With RPBE ΔSCF on r2SCAN+rVV10 geometries, we obtain for a Sn atom (bonded to Ir of the surface) of intact adsorbed SnCl4 on bare Ir(111) slab (coverage 0.98 per nm²) (remark: not checked against measurements; partly dissociated, with a bond stretched by over 18%; at best metastable, as a reacted form is lower) an E<sub>B</sub>(Sn 3d5/2) + Φ(adsorbate-free surface) − E<sub>B</sub>(Sn 3d5/2 of Sn bonded to 4 Cl in gas-phase SnCl<sub>4</sub>) of -4.12 eV.
With HSE06 ΔSCF on r2SCAN+rVV10 geometries, we obtain for a Sn atom (in a molecule with no bond to the surface; bonded to 4 N) of intact adsorbed Sn(NMe2)4 on Si<sub>3</sub>N<sub>4</sub>(0001) (β phase, NH<sub>2</sub>: 6.0 nm⁻², NH: 6.0 nm⁻²) (coverage 0.67 per nm²) (remark: not checked against measurements) a ΔE<sub>B</sub>(Sn 3d5/2) relative to Sn bonded to 4 N in gas-phase TDMASn of -0.39 eV.